Computed values

Hf6ZnIn5 [Cmmm]; DFT-r2SCAN; Hf–In nearest-neighbor distance 3.00 Å; Hf–Zn nearest-neighbor distance 3.04 Å; Zn–In nearest-neighbor distance 3.04 Å; first-neighbor distance r(In–In) 3.08 Å
K2NaPuBr6 [P21/c]; r2SCAN+U; Pu–Br nearest-neighbor distance 2.87 Å; Na–Br nearest-neighbor distance 2.95 Å; K–Br nearest-neighbor distance 3.30 Å
Zr4Ta2Ga3C3 [C2/c]; DFT-r2SCAN; Ta–C nearest-neighbor distance 2.16 Å; Zr–C nearest-neighbor distance 2.31 Å; first-neighbor distance r(Ga–Ga) 2.80 Å
VOBr2 [Immm]; r2SCAN+U+rVV10; V–O nearest-neighbor distance 1.79 Å; V–Br nearest-neighbor distance 2.55 Å